DFT results

## ruthenium (0001) with 100% of its fcc hollows filled by adsorbed H, reaction Hf(NMe2)4 → C8H23HfN4* + H* (by C-H scission; Hf(NMe2)4 = tetrakis(dimethylamido)hafnium), 1.01 nm² supercell
optB88-vdW//r2SCAN+rVV10 results
remark: not checked against measurements
adsorbed-product state energy with respect to the isolated reactants: -0.46 eV

## Cu (111), bare, reaction C6H5S* + H2O → PhSH + OH* at a full inhibitor layer of benzenethiol (bound by PhSH → C6H5S* + ½ H2; 5.4 per nm²), 1.48 nm² surface unit cell, gas-phase pressure of 10 Pa
transition-state theory on optB88-vdW//r2SCAN+rVV10 results
remark: r2SCAN+rVV10 missed its lab check on layers' densities and losses; includes a rearrangement of the surface; the loss may only thin the layer
lg(r$_{net}$ / s⁻¹) per site, competing pathways excluded, T = 150 °C: -5.9
lg(r$_{net}$ / s⁻¹) per site, competing pathways excluded, T = 250 °C: -4.5
lg(r$_{net}$ / s⁻¹) per site, competing pathways excluded, T = 350 °C: -3.5
lg(r$_{net}$ / s⁻¹) per site, competing pathways excluded, T = 450 °C: -2.8

## bare TiN(100) slab, reaction [C3H4F3S]* + MoCl5 → Cl* + [C3H4F3S]MoCl4 at a full inhibitor layer of CF3C2H4SH (bound by CF3C2H4SH → C3H4SF3* + ½ H2; 5.6 per nm²), 1.78 nm² surface unit cell, gas-phase pressure of 10 Pa
transition-state theory on r2SCAN+rVV10 results
remark: not checked against measurements; from a constrained structure, not a true saddle; the top may be a constrained point on the way into the layer; with estimated vibrations
Arrhenius parameter E$_a$ for the rate constant from the adsorbed state at 400 °C: 3.26 eV
log10 of the first-order pre-exponential factor for reaction of the adsorbed species in s⁻¹ at 400 °C: 10.8
decadic logarithm of the rate coefficient in s⁻¹ for reaction out of the adsorbed state at 400 °C: -13.6
base-10 logarithm of the reactive sticking coefficient, 400 °C: -28.9

## hydroxylated m-HfO$_2$($\bar{1}$11) (2.3 terminal OH/nm², 2.3 bridging OH/nm²), reaction MoO2Cl2 → MoO2Cl* + Cl* at a full inhibitor layer of butanethiol (bound by BuSH + OH* → C4H9S* + H2O; 3.8 per nm²), 1.31 nm² supercell
rev-vdW-DF2//r2SCAN+rVV10 results
remark: not checked against measurements; the top may be a constrained point on the way into the layer; the top of the way in, as none of the reaction's own was located
TS energy relative to separated reactants: -0.26 eV

## W (110), bare, reaction Y(MeCp)3 → C18H20Y* + H* (by C-H scission; Y(MeCp)3 = tris(methylcyclopentadienyl)yttrium), 1.13 nm² surface unit cell, gas-phase pressure of 10 Pa
transition-state theory on r2SCAN+rVV10 results
remark: this method missed its lab check on sticking probabilities; crowded by its periodic images; the adsorbed molecule has a nearly broken bond
Arrhenius parameter E$_a$ for the rate constant from the adsorbed state at 250 °C: 0.04 eV
log10 of the first-order pre-exponential factor for reaction of the adsorbed species in s⁻¹ at 250 °C: 13.4
decadic logarithm of the rate coefficient in s⁻¹ for reaction out of the adsorbed state at 250 °C: 12.9

## a-TiO$_2$ (4.1 OH/nm²), reaction O-H* + Ru(EtCp)(NC4H4) → O-Ru(EtCp)* + pyrrole (Ru(EtCp)(NC4H4) = (ethylcyclopentadienyl)(pyrrolyl)ruthenium), 1.46 nm² surface unit cell, gas-phase pressure of 10 Pa
transition-state theory on rev-vdW-DF2//r2SCAN+rVV10 results
remark: this method missed its lab check on sticking probabilities; one patch of a glass that a learned potential made
base-10 logarithm of the reactive sticking coefficient, 250 °C: -1.0

## OH-terminated a-MoO$_3$ (4.1 OH/nm²) as a model for molybdenum native oxide, reaction O-H* + Ru(PhEt)(Et-chd) → O-Ru(Et-chd)(PhEt·H)* (Ru(PhEt)(Et-chd) = (1-ethyl-1,4-cyclohexadiene)(ethylbenzene)ruthenium), 1.46 nm² supercell
HSE06-D3(BJ)//r2SCAN+rVV10 results
remark: not checked against measurements; one patch of a glass that a learned potential made
adsorbed-product state energy with respect to the isolated reactants: -1.40 eV

## amorphous Si$_3$N$_4$, surface groups: 4.3 NH$_2$/nm² + 4.3 NH/nm², tetrakis(dimethylamido)hafnium adsorbed on a full inhibitor layer of octylphosphonic acid (bound by OctPO3H2 + NH2* → PC8H18O3* + NH3; 4.3 per nm²), less one molecule per cell,, 1.16 nm² supercell
r2SCAN+rVV10 results
remark: one patch of a glass that a learned potential made; the reference layer relaxed to a lower form; the slab has a lower form
smallest separation between an Hf atom of the molecule and an H atom of an inhibitor: 3.38 Å
Δz of the precursor's Hf from the undisturbed layer's top heavy atom, positive above it: 2.6 Å
Bader charge of the adsorbate: 0.02 e

## amorphous InGaZnO4 with 6.9 OH per nm², tetrakis(ethylmethylamido)hafnium adsorbed, 2.33 nm² cell
r2SCAN+rVV10 results
remark: includes a rearrangement of the surface; one patch of a glass that a learned potential made; the adsorbed molecule has a nearly broken bond; the slab has a lower form
closest approach of the molecule's Hf to any surface O atom: 2.04 Å
closest approach of the molecule's N to any surface Ga atom: 1.94 Å
closest approach of the molecule's N to any surface H atom: 1.72 Å
maximum fractional increase in the molecule's Hf-N bond length upon adsorption: 21 %
Bader charge of the adsorbate: 0.17 e

## a-SiO$_2$ (4.1 OH/nm²), reaction [C4H9O3P]H* + Hf(MeCp)2Me(OMe) → [C4H9O3P]Hf(MeCp)2(OMe)* + CH4 (Hf(MeCp)2Me(OMe) = methoxo(methyl)bis(methylcyclopentadienyl)hafnium) at a full inhibitor layer of butylphosphonic acid (bound by BuPO3H2 + OH* → PC4H10O3* + H2O; 3.4 per nm²), 1.45 nm² surface unit cell, gas-phase pressure of 10 Pa
transition-state theory on r2SCAN+rVV10 results
remark: not checked against measurements; a spectator ligand has slipped on or left its metal; one patch of a glass that a learned potential made; the separated products may be too high; the slab has a lower form; with estimated vibrations
log10 of the prefactor of desorption of the gaseous product in s⁻¹ at 250 °C: 13.8
log10 of the desorption rate constant of the gaseous product in s⁻¹ at 250 °C: 6.2

## Mo (110), bare, reaction C6H5* + H2 → C6H6 + H* at a full inhibitor layer of C6H6 (bound by C6H6 → C6H5* + ½ H2; 2.6 per nm²), 1.54 nm² surface unit cell, gas-phase pressure of 10 Pa
transition-state theory on rev-vdW-DF2//r2SCAN+rVV10 results
remark: r2SCAN+rVV10 missed its lab check on layers' densities and losses; a lower path may exist
Arrhenius parameter E$_a$ for the rate constant from the adsorbed state at 250 °C: 0.53 eV
decadic logarithm of the rate coefficient in s⁻¹ for reaction out of the adsorbed state at 250 °C: 6.3
lg(k$_{rev}$/s⁻¹), T = 250 °C: 0.6
base-10 logarithm of the reactive sticking coefficient, 250 °C: -9.9

## fully OH-covered 4H-SiC(0001) with one OH on each top Si site, (cyclopentadienyl)tris(dimethylamido)hafnium adsorbed, 0.98 nm² supercell
transition-state theory on r2SCAN+rVV10 results
remark: not checked against measurements; on the hexagonally stacked one of this polytype's two terraces
molecular desorption activation energy from the local Arrhenius slope at 250 °C: 0.65 eV
log10 of the pre-exponential factor for molecular desorption in s⁻¹ at 250 °C: 19.1
150 °C rate constant for desorption as the intact molecule, as log10(k/s⁻¹): 11.3
250 °C rate constant for desorption as the intact molecule, as log10(k/s⁻¹): 12.8

## OH-covered wurtzite CoO(0001) (5.7 bridging OH/nm²) as a model for the native oxide on Co, reaction SiMe2(NMe2)2 → SiMe2(NMe2)* + NMe2* (SiMe2(NMe2)2 = bis(dimethylamino)dimethylsilane), 1.40 nm² surface unit cell, gas-phase pressure of 10 Pa
transition-state theory on HSE06-D3(BJ)//r2SCAN+rVV10 results
remark: r2SCAN+rVV10 missed its lab check on sticking probabilities; includes a rearrangement of the surface; the product can fall back, so it assumes a further step that takes 1 s
lg(r$_{net}$ / s⁻¹) per site, competing pathways excluded, T = 150 °C: -1.9
lg(r$_{net}$ / s⁻¹) per site, competing pathways excluded, T = 250 °C: -3.5
lg(r$_{net}$ / s⁻¹) per site, competing pathways excluded, T = 350 °C: -5.2
lg(r$_{net}$ / s⁻¹) per site, competing pathways excluded, T = 450 °C: -6.5

## hydroxylated monoclinic ZrO2(-111), with 4.5 bridging OH per nm², carrying the product of O-H* + Mo(NMe2)4 → O-Mo(NMe2)3* + HNMe2, reaction Mo(NMe2)3* + H2 → MoH(NMe2)2* + HNMe2 (with further changes of bonds), 1.33 nm² supercell
r2SCAN+rVV10 results
remark: the precursor's own reaction is doubtful
d$_{TS}$(H–N) of the bond formed in the reaction: 1.38 Å
d$_{TS}$(Mo–H) of the bond formed in the reaction: 1.83 Å
H-H distance at the transition state, for a bond that the reaction breaks: 0.94 Å
d$_{TS}$(Zr–N) of the bond cleaved in the reaction: 2.47 Å
d$_{TS}$(Mo–N) of the bond cleaved in the reaction: 2.39 Å
lower bound on the imaginary frequency of the transition state: 622 cm⁻¹

## hydroxylated wurtzite ZnO(0001), with 5.6 bridging OH per nm², reaction O-H* + Ru(EtCp)2 → O-Ru(EtCp)* + EtCpH (Ru(EtCp)2 = bis(ethylcyclopentadienyl)ruthenium) at a full inhibitor layer of (dimethylamino)trimethylsilane (bound by SiMe3(NMe2) + H* → SiC3H9* + C2H7N; 2.8 per nm²), less one molecule per cell,, 1.44 nm² cell, gas at 10 Pa
transition-state theory on optB88-vdW//r2SCAN+rVV10 results
remark: not checked against measurements; an unconfirmed saddle; the polar slab has an unscreened field; with estimated vibrations
Arrhenius parameter E$_a$ for the rate constant from the adsorbed state at 250 °C: 2.22 eV
decadic logarithm of the rate coefficient in s⁻¹ for reaction out of the adsorbed state at 250 °C: -8.5
lg(k$_{rev}$/s⁻¹), T = 250 °C: 9.1
base-10 logarithm of the reactive sticking coefficient, 250 °C: -16.1

## bare Co(0001), reaction C4H9S* + H2 → BuSH + H* at a full inhibitor layer of butanethiol (bound by BuSH → C4H9S* + ½ H2; 6.1 per nm²), 1.47 nm² cell
optB88-vdW//r2SCAN+rVV10 results
remark: r2SCAN+rVV10 missed its lab check on layers' densities and losses
adsorbed-product state energy with respect to the isolated reactants: 0.53 eV
overall reaction energy, separated reactants to separated products: 1.83 eV
reaction energy for desorption of the gaseous product: 1.30 eV

## Si$_{0.5}$Ge$_{0.5}$(100) with OH on the Si end and H on the Ge end of each dimer, placed on alternate sides of the row, reaction O-H* + Hf(NMe2)4 → O-Hf(NMe2)3* + HNMe2 (Hf(NMe2)4 = tetrakis(dimethylamido)hafnium) at a full inhibitor layer of (dimethylamino)trimethylsilane (bound by SiMe3(NMe2) + H* → SiC3H9* + C2H7N; 3.3 per nm²), less one molecule per cell,, 1.22 nm² surface unit cell, gas-phase pressure of 10 Pa
transition-state theory on optB88-vdW//r2SCAN+rVV10 results
remark: not checked against measurements; from a constrained structure, not a true saddle; one random arrangement of the alloy; with estimated vibrations
lg(r$_{net}$ / s⁻¹) per site, competing pathways excluded, T = 150 °C: 2.2
lg(r$_{net}$ / s⁻¹) per site, competing pathways excluded, T = 250 °C: 0.5
lg(r$_{net}$ / s⁻¹) per site, competing pathways excluded, T = 350 °C: -0.6

## bare NiAl(110) slab, MoCl5 adsorbed on a full inhibitor layer of butanethiol (bound by BuSH → C4H9S* + ½ H2; 6.5 per nm²), less one molecule per cell,, 0.92 nm² surface unit cell, gas-phase pressure of 10 Pa
transition-state theory on optB88-vdW//r2SCAN+rVV10 results
remark: not checked against measurements; each molecule is taken to wait as the bound ion; the adsorbed precursor is ionized, so this holds only at about one per cell; the reference layer relaxed to a lower form; with estimated vibrations
log10 of the equilibrium fractional coverage of the molecular (non-dissociated) precursor state at 400 °C, ignoring its reactions: -1.8

## a-Al$_2$O$_3$ (7.2 OH/nm²), reaction O-H* + MoO2Cl2 → O-MoO2Cl* + HCl at a full inhibitor layer of octylphosphonic acid (bound by OctPO3H2 → OctPO3H2*; 4.5 per nm²), 1.11 nm² surface unit cell, gas-phase pressure of 10 Pa
transition-state theory on rev-vdW-DF2//r2SCAN+rVV10 results
remark: not checked against measurements; an unconfirmed saddle; one patch of a glass that a learned potential made; the reference layer relaxed to a lower form; the slab has a lower form; with estimated vibrations
lg(r$_{net}$ / s⁻¹) per site, competing pathways excluded, T = 250 °C: -21.5
lg(r$_{net}$ / s⁻¹) per site, competing pathways excluded, T = 400 °C: -16.7
lg(r$_{net}$ / s⁻¹) per site, competing pathways excluded, T = 550 °C: -13.6

## amorphous WO$_3$ with a surface OH density of 4.1 per nm², a proxy for native tungsten oxide, with the product of O-H* + MoO$_2$Br$_2$ → O-MoO$_2$Br* + HBr in place, reaction MoO2Br* + H2 → MoHO2* + HBr, 1.46 nm² supercell
rev-vdW-DF2//r2SCAN+rVV10 results
remark: not checked against measurements; one patch of a glass that a learned potential made
reaction barrier from the adsorbed state: 1.09 eV
TS energy relative to separated reactants: 0.98 eV
adsorbed-product state energy with respect to the isolated reactants: 0.91 eV
overall reaction energy, separated reactants to separated products: 1.23 eV
reaction energy for desorption of the gaseous product: 0.33 eV

## disordered RuO$_2$ layer on Ru(0001), with 3.8 OH per nm² (a model of ruthenium's native oxide), tricarbonyl(trimethylenemethane)ruthenium adsorbed on a full inhibitor layer of pyridine (bound by pyridine → pyridine*; 1.9 per nm²), 1.57 nm² supercell
transition-state theory on rev-vdW-DF2//r2SCAN+rVV10 results
remark: not checked against measurements; its electronic state is in doubt; one patch of a glass that a learned potential made; the reference layer relaxed to a lower form; with estimated vibrations
molecular desorption activation energy from the local Arrhenius slope at 250 °C: 0.79 eV
150 °C rate constant for desorption as the intact molecule, as log10(k/s⁻¹): 8.1
250 °C rate constant for desorption as the intact molecule, as log10(k/s⁻¹): 9.9
350 °C rate constant for desorption as the intact molecule, as log10(k/s⁻¹): 11.1

## clean (001) surface of C54-type TiSi$_2$, reaction [C4H9O3P]H* + Hf(NMe2)4 → [C4H9O3P]Hf(NMe2)3* + HNMe2 (Hf(NMe2)4 = tetrakis(dimethylamido)hafnium) at a full inhibitor layer of butylphosphonic acid (bound by BuPO3H2 → PC4H10O3* + H*; 3.8 per nm²), less one molecule per cell,, 1.57 nm² surface unit cell, gas-phase pressure of 10 Pa
transition-state theory on rev-vdW-DF2//r2SCAN+rVV10 results
remark: not checked against measurements; a chelated product may be lower; from a constrained structure, not a true saddle; the slab has a lower form; the true top may be higher; with estimated vibrations
lg(r$_{net}$ / s⁻¹) per site, competing pathways excluded, T = 150 °C: -3.0
lg(r$_{net}$ / s⁻¹) per site, competing pathways excluded, T = 250 °C: -3.8
lg(r$_{net}$ / s⁻¹) per site, competing pathways excluded, T = 350 °C: -4.4